DFT results

HgGa2S4 (space group Ama2), +1.2% biaxial strain in the (001) plane by r2SCAN meta-GGA => longest S–X distance (X = first-shell neighbor) 2.558 Å, εzz (z normal to the (001) plane) -1.406 %